Calculated properties

DFT-HSE06 run on wurtzite Al0.67Sc0.33N with Be on 8.33% of the cation sites and O on 8.33% of the anion sites, stress-free, one quasi-random Al28Sc16Be4N44O4 cell, single domain (remark: the same calculation in r2SCAN+rVV10 missed its lab check; uncertain, as one strain is very soft; functionals disagree widely) finished: piezoelectric coefficient d33 = 21.9 pm/V